Simulation summary

Formula; Space group; Functional; me* [mₑ]
K3NaU3S8; R-3m; r2SCAN+rVV10; 4.50
Na2TlMnF8; C2/m; r2SCAN+U; 3.90
PbAmF7; P21; r2SCAN; 0.98
C10H9N3O2S2; P-1; r2SCAN+rVV10; 4.10